Crystal	System	Theory	Remark	Result
the reaction Al(CH3)3* → Al(CH3)2* + CH3* on Mo(110) precovered with 5.3 Cl per nm²	1.12 nm² cell	r2SCAN+rVV10//rev-vdW-DF2	the same calculation in rev-vdW-DF2 missed its lab check on clean surfaces' barriers; the layer rearranges into a higher form than its reference, and a lower one may exist	apparent activation energy relative to the gas-phase reactant -1.17 eV
silanol-terminated SiO$_2$(101) in the α-cristobalite structure, α$_{OH}$ = 4.9 OH/nm² (single silanols only)	reaction O-VOCl2* + NH3 → O-VOCl(NH2)* + HCl (co-reactant's ligand exchange; following O-H* + VOCl3 → O-VOCl2* + HCl; the grafted V is bonded to one O of the surface), surface supercell of 1.63 nm²	r2SCAN+rVV10	-	d(V–N) at the TS (bond formed) 1.92 Å; d(H–O) at the TS (bond formed) 1.18 Å; d(H–Cl) at the TS (bond formed) 1.51 Å; TS bond length of the N–H bond that is cleaved 1.31 Å; TS bond length of the O–H bond that is cleaved 1.25 Å; TS bond length of the V–Cl bond that is cleaved 3.84 Å